Simulation summary

With r2SCAN meta-GGA, we obtain for the 23 non-hydroxyl O atoms (those within 4 Å of the defect) at an O vacancy holding two H (charge +2; as one H on metal and a hydroxyl; the missing O was bonded to 3 Ga; nearest metals Ga at 1.8 Å, Ga at 1.9 Å, Ga at 2.2 Å, Ga at 2.8 Å and Ga at 2.9 Å) in Ga2O3 with an amorphous structure (remark: not checked against measurements; a learned potential made the glass; without the cell's charged background, about 0.2 eV higher per unit of positive charge) a mean initial-state chemical shift in O 1s binding energy with respect to the same sites in the defect-free host of 0.26 eV.
With r2SCAN meta-GGA, we obtain for the 16 O atoms (those within 4 Å of the defect) at an O vacancy holding one H (charge -1; as H on metal; the missing O was bonded to 3 In; nearest metals In at 1.6 Å, In at 2.1 Å, In at 2.2 Å, Ga at 2.9 Å and Ga at 3.5 Å) in InGaZnO4 quenched into the amorphous state at 3 K ps⁻¹ (remark: not checked against measurements; a learned potential made the glass; metals trap two of the electrons, and in HSE06 such forms are almost never as stable as charge +1; without the cell's charged background, about 0.2 eV higher per unit of positive charge) a mean initial-state chemical shift in O 1s binding energy with respect to the same sites in the defect-free host of 0.00 eV.
With r2SCAN meta-GGA, we obtain for the 12 O atoms (those within 4 Å of the defect) at an O vacancy (charge +2; the missing O was bonded to 1 Ga and 3 Zn; nearest metals Zn at 2.3 Å, Zn at 2.4 Å, Ga at 2.7 Å, Zn at 2.7 Å and Zn at 3.2 Å) in amorphous Ga-Zn oxide (Ga:Zn = 1:5) (remark: not checked against measurements; a learned potential made the glass; without the cell's charged background, about 0.2 eV higher per unit of positive charge) a mean initial-state chemical shift in O 1s binding energy with respect to the same sites in the defect-free host of 0.32 eV.
With r2SCAN meta-GGA, we obtain for the 12 O atoms (those within 4 Å of the defect) at interstitial H (charge -1; as H on metal; nearest metals Zn at 1.7 Å, Ga at 1.9 Å, Zn at 2.6 Å, Ga at 2.9 Å and In at 3.0 Å) in amorphous indium gallium zinc oxide with an atomic ratio of In:Ga:Zn = 1:2:1 (remark: not checked against measurements; a learned potential made the glass; usually not the lowest form at this charge; includes a lasting rearrangement of the glass; without the cell's charged background, about 0.2 eV higher per unit of positive charge) a mean initial-state chemical shift in O 1s binding energy with respect to the same sites in the defect-free host of -0.15 eV.
Calculations on the 13 O atoms (those within 4 Å of the defect) at interstitial H (charge -1; as H on metal; nearest metals In at 1.7 Å, In at 2.1 Å, In at 3.1 Å, Ga at 3.2 Å and Ga at 3.4 Å) in amorphous indium gallium zinc oxide with an atomic ratio of In:Ga:Zn = 4:1:1 with r2SCAN meta-GGA (remark: not checked against measurements; a learned potential made the glass; usually not the lowest form at this charge; without the cell's charged background, about 0.2 eV higher per unit of positive charge) yield a mean initial-state chemical shift in O 1s binding energy with respect to the same sites in the defect-free host of -0.16 eV.
With r2SCAN meta-GGA, we obtain for the 12 O atoms (those within 4 Å of the defect) at an O vacancy (charge 0; the missing O was bonded to 1 In and 3 Zn; nearest metals In at 1.7 Å, Zn at 1.7 Å, Zn at 1.7 Å, Zn at 2.6 Å and Zn at 3.3 Å) in amorphous In-Zn mixed oxide with a molar In-to-Zn ratio of 1:1 (remark: not checked against measurements; a learned potential made the glass) a mean initial-state chemical shift in O 1s binding energy with respect to the same sites in the defect-free host of 0.01 eV.
Calculations on the 11 non-hydroxyl O atoms (those within 4 Å of the defect) at interstitial H (charge +1; as a hydroxyl; nearest metals Zn at 2.4 Å, Zn at 2.4 Å, In at 2.6 Å, Zn at 2.8 Å and Zn at 2.9 Å) in amorphous indium gallium zinc oxide with an atomic ratio of In:Ga:Zn = 3:1:1 with r2SCAN meta-GGA (remark: not checked against measurements; a learned potential made the glass; without the cell's charged background, about 0.2 eV higher per unit of positive charge) yield a mean initial-state chemical shift in O 1s binding energy with respect to the same sites in the defect-free host of 0.17 eV.
Calculations on the 10 non-hydroxyl O atoms (those within 4 Å of the defect) at interstitial H (charge +1; as a hydroxyl; nearest metals Zn at 2.5 Å, Zn at 2.6 Å, In at 2.7 Å, In at 2.8 Å and Ga at 2.9 Å) in amorphous indium gallium zinc oxide with an atomic ratio of In:Ga:Zn = 1:1:2 with r2SCAN meta-GGA (remark: not checked against measurements; a learned potential made the glass; includes a lasting rearrangement of the glass; without the cell's charged background, about 0.2 eV higher per unit of positive charge) yield a mean initial-state chemical shift in O 1s binding energy with respect to the same sites in the defect-free host of 0.06 eV.
With r2SCAN meta-GGA, we obtain for the 13 non-hydroxyl O atoms (those within 4 Å of the defect) at interstitial H (charge -1; as a hydroxyl; nearest metals Zn at 2.6 Å, Zn at 2.6 Å, Zn at 2.6 Å, Zn at 2.7 Å and Zn at 2.7 Å) in amorphous Ga-Zn oxide (Ga:Zn = 2:1) (remark: not checked against measurements; a learned potential made the glass; metals trap two of the electrons, and in HSE06 such forms are almost never as stable as charge +1; includes a lasting rearrangement of the glass; without the cell's charged background, about 0.2 eV higher per unit of positive charge) a mean initial-state chemical shift in O 1s binding energy with respect to the same sites in the defect-free host of -0.04 eV.
With r2SCAN meta-GGA, we obtain for the 96 O atoms in amorphous indium gallium zinc oxide with an atomic ratio of In:Ga:Zn = 3:1:2 (non-defective cell, melt-quench realization 7) (remark: not checked against measurements; a learned potential made the glass) an average initial-state O 1s binding energy shift of the 4 atoms bonded to 2 In and 1 Ga, relative to the average over all O atoms of -0.08 eV, an average initial-state O 1s binding energy shift of the 3 atoms bonded to 2 In and 2 Ga, relative to the average over all O atoms of 0.33 eV, a mean initial-state O 1s BE shift from the all-site mean for the 11 sites with 2 In, 1 Ga and 1 Zn nearest neighbours of 0.10 eV, an average initial-state O 1s binding energy shift of the 6 atoms bonded to 2 In and 1 Zn, relative to the average over all O atoms of -0.23 eV, an average initial-state O 1s binding energy shift of the 9 atoms bonded to 2 In and 2 Zn, relative to the average over all O atoms of 0.08 eV and an average initial-state O 1s binding energy shift of the 3 atoms coordinated by 3 In, relative to the average over all O atoms of -0.41 eV.
With r2SCAN meta-GGA, we obtain for the 12 O atoms (those within 4 Å of the defect) at an O vacancy holding one H (charge +1; as H on metal; the missing O was bonded to 2 In, 1 Ga and 1 Zn; nearest metals Ga at 1.7 Å, In at 2.1 Å, In at 2.6 Å, Zn at 2.6 Å and Ga at 3.7 Å) in amorphous In-Ga-Zn oxide (In:Ga:Zn = 1:3:2) (remark: not checked against measurements; a learned potential made the glass; without the cell's charged background, about 0.2 eV higher per unit of positive charge) a mean initial-state chemical shift in O 1s binding energy with respect to the same sites in the defect-free host of 0.13 eV.
With r2SCAN meta-GGA, we obtain for the 15 O atoms (those within 4 Å of the defect) at an O vacancy holding two H (charge 0; as two H on metals; the missing O was bonded to 1 In and 3 Zn; nearest metals Zn at 1.9 Å, Zn at 2.1 Å, Zn at 2.2 Å, In at 2.3 Å and Zn at 3.0 Å) in amorphous In-Zn mixed oxide with a molar In-to-Zn ratio of 1:3 (remark: not checked against measurements; a learned potential made the glass) a mean initial-state chemical shift in O 1s binding energy with respect to the same sites in the defect-free host of -0.01 eV.
With PBEsol on HSE06 geometries, we obtain for the model's 6 O atoms bonded to two In, one Ga and one Zn in the amorphous InGaZnO4 in a stack of SiO2 on InGaZnO4 (both amorphous) (remark: atoms' shifts narrowly missed their lab check; one small model of the interface) an average O 1s binding-energy shift in the initial-state approximation, referenced to the mean of the oxygen atoms inside the amorphous InGaZnO4 of -0.20 eV, a lowest initial-state contribution to the oxygen 1s chemical shift from the mean peak position inside the amorphous InGaZnO4 of -0.44 eV and a maximum initial-state O 1s core-level shift relative to the mean line inside the amorphous InGaZnO4 of 0.02 eV.
Calculations on the 12 O atoms (those within 4 Å of the defect) at an O vacancy (charge 0; the missing O was bonded to 4 Zn; nearest metals Zn at 1.5 Å, Zn at 1.8 Å, Zn at 1.9 Å, Zn at 3.2 Å and Zn at 3.3 Å) in amorphous In-Ga-Zn oxide (In:Ga:Zn = 1:1:4) with r2SCAN meta-GGA (remark: not checked against measurements; a learned potential made the glass) yield a mean initial-state chemical shift in O 1s binding energy with respect to the same sites in the defect-free host of -0.09 eV.
Calculations on the model's 46 O atoms bonded to three Hf in the monoclinic HfO2(010) in a stack of MIM structure with a monoclinic HfO2(010) dielectric, TiN(001) electrodes and 7.5 × 10¹⁴ cm⁻² of excess O with PBEsol on r2SCAN geometries (remark: atoms' shifts narrowly missed their lab check; one small model of the interface; the shift's zero is unsure by a few tenths of an eV) yield an average initial-state O 1s XPS shift from the mean binding energy in the monoclinic HfO2(010) region 3–5.5 Å away from the metal of -0.21 eV, a minimum O 1s initial-state CLS relative to the average binding energy 3 to 5.5 Å from the metal in m-HfO2(010) of -0.32 eV and an O 1s initial-state CLS, maximum (ref. mean line in m-HfO2(010), 3–5.5 Å from metal) of 0.00 eV.
With r2SCAN meta-GGA, we obtain for the 12 O atoms (those within 4 Å of the defect) at an O vacancy holding one H (charge +1; as H on metal; the missing O was bonded to 1 In and 2 Ga; nearest metals Ga at 1.7 Å, Ga at 1.9 Å, In at 2.2 Å, Ga at 3.4 Å and In at 3.4 Å) in amorphous In-Ga-Zn oxide (In:Ga:Zn = 1:4:1) (remark: not checked against measurements; a learned potential made the glass; without the cell's charged background, about 0.2 eV higher per unit of positive charge) a mean initial-state chemical shift in O 1s binding energy with respect to the same sites in the defect-free host of 0.22 eV.
Calculations on the 19 O atoms (those within 4 Å of the defect) at an O vacancy holding one H (charge -1; as H on metal; the missing O was bonded to 3 In; nearest metals In at 1.8 Å, In at 1.9 Å, In at 2.2 Å, In at 3.5 Å and In at 3.5 Å) in In2O3 with an amorphous structure with r2SCAN meta-GGA (remark: not checked against measurements; a learned potential made the glass; it may ionize in a larger cell; metals trap two of the electrons, and in HSE06 such forms are almost never as stable as charge +1; without the cell's charged background, about 0.2 eV higher per unit of positive charge) yield a mean initial-state chemical shift in O 1s binding energy with respect to the same sites in the defect-free host of 0.00 eV.
With r2SCAN meta-GGA, we obtain for the 13 non-hydroxyl O atoms (those within 4 Å of the defect) at interstitial H (charge -1; as a hydroxyl; nearest metals Ga at 2.4 Å, Zn at 2.5 Å, In at 2.6 Å, Zn at 2.7 Å and Ga at 3.1 Å) in amorphous indium gallium zinc oxide with an atomic ratio of In:Ga:Zn = 2:1:1 (remark: not checked against measurements; a learned potential made the glass; metals trap two of the electrons, and in HSE06 such forms are almost never as stable as charge +1; includes a lasting rearrangement of the glass; without the cell's charged background, about 0.2 eV higher per unit of positive charge) a mean initial-state chemical shift in O 1s binding energy with respect to the same sites in the defect-free host of 0.03 eV.
Calculations on the 14 O atoms (those within 4 Å of the defect) at an O vacancy holding one H (charge -1; as H on metal; the missing O was bonded to 4 In; nearest metals In at 1.9 Å, In at 2.2 Å, In at 2.3 Å, In at 2.7 Å and Zn at 2.9 Å) in amorphous In-Zn mixed oxide with a molar In-to-Zn ratio of 1:2 with r2SCAN meta-GGA (remark: not checked against measurements; a learned potential made the glass; it may ionize in a larger cell; metals trap two of the electrons, and in HSE06 such forms are almost never as stable as charge +1; without the cell's charged background, about 0.2 eV higher per unit of positive charge) yield a mean initial-state chemical shift in O 1s binding energy with respect to the same sites in the defect-free host of -0.11 eV.
With r2SCAN meta-GGA, we obtain for the 10 O atoms (those within 4 Å of the defect) at interstitial H (charge -1; as H on metal; nearest metals In at 1.9 Å, In at 2.3 Å, Zn at 2.6 Å, Zn at 2.9 Å and In at 3.2 Å) in amorphous In-Zn oxide (In:Zn = 5:1) (remark: not checked against measurements; a learned potential made the glass; usually not the lowest form at this charge; without the cell's charged background, about 0.2 eV higher per unit of positive charge) a mean initial-state chemical shift in O 1s binding energy with respect to the same sites in the defect-free host of -0.05 eV.
Calculations on the 12 O atoms (those within 4 Å of the defect) at interstitial H (charge -1; as H on metal; nearest metals Zn at 1.6 Å, Zn at 1.7 Å, Zn at 2.9 Å, Ga at 3.0 Å and Zn at 3.2 Å) in amorphous Ga-Zn mixed oxide with a molar Ga-to-Zn ratio of 1:2 with r2SCAN meta-GGA (remark: not checked against measurements; a learned potential made the glass; usually not the lowest form at this charge; without the cell's charged background, about 0.2 eV higher per unit of positive charge) yield a mean initial-state chemical shift in O 1s binding energy with respect to the same sites in the defect-free host of -0.06 eV.
Calculations on the 9 non-hydroxyl O atoms (those within 4 Å of the defect) at interstitial H (charge -1; as a hydroxyl; nearest metals In at 2.6 Å, Zn at 2.6 Å, In at 2.7 Å, In at 2.8 Å and Zn at 2.9 Å) in amorphous indium gallium zinc oxide with an atomic ratio of In:Ga:Zn = 10:1:1 with r2SCAN meta-GGA (remark: not checked against measurements; a learned potential made the glass; it may ionize in a larger cell; metals trap two of the electrons, and in HSE06 such forms are almost never as stable as charge +1; without the cell's charged background, about 0.2 eV higher per unit of positive charge) yield a mean initial-state chemical shift in O 1s binding energy with respect to the same sites in the defect-free host of -0.12 eV.
With r2SCAN meta-GGA, we obtain for the 12 O atoms (those within 4 Å of the defect) at interstitial H (charge -1; as H on metal; nearest metals In at 1.9 Å, Zn at 1.9 Å, Zn at 3.0 Å, In at 3.1 Å and In at 3.3 Å) in amorphous In-Ga-Zn oxide (In:Ga:Zn = 5:1:6) (remark: not checked against measurements; a learned potential made the glass; usually not the lowest form at this charge; without the cell's charged background, about 0.2 eV higher per unit of positive charge) a mean initial-state chemical shift in O 1s binding energy with respect to the same sites in the defect-free host of -0.05 eV.
Calculations on the 13 O atoms (those within 4 Å of the defect) at an O vacancy holding one H (charge +1; as H on metal; the missing O was bonded to 3 Ga; nearest metals Ga at 1.8 Å, Ga at 2.2 Å, Ga at 2.4 Å, Ga at 3.3 Å and Ga at 3.5 Å) in amorphous Ga-Zn mixed oxide with a molar Ga-to-Zn ratio of 5:1 with r2SCAN meta-GGA (remark: not checked against measurements; a learned potential made the glass; without the cell's charged background, about 0.2 eV higher per unit of positive charge) yield a mean initial-state chemical shift in O 1s binding energy with respect to the same sites in the defect-free host of 0.18 eV.
With r2SCAN meta-GGA, we obtain for the 12 non-hydroxyl O atoms (those within 4 Å of the defect) at interstitial H (charge +1; as a hydroxyl; nearest metals Ga at 2.4 Å, In at 2.6 Å, In at 2.7 Å, In at 2.8 Å and In at 3.1 Å) in amorphous In-Ga-Zn oxide (In:Ga:Zn = 2:1:3) (remark: not checked against measurements; a learned potential made the glass; without the cell's charged background, about 0.2 eV higher per unit of positive charge) a mean initial-state chemical shift in O 1s binding energy with respect to the same sites in the defect-free host of 0.12 eV.